Simulation summary

When C-type lutetium disilicate (element: O) is calculated with r2SCAN, the mean screening shift of O 1s is 2.59 eV.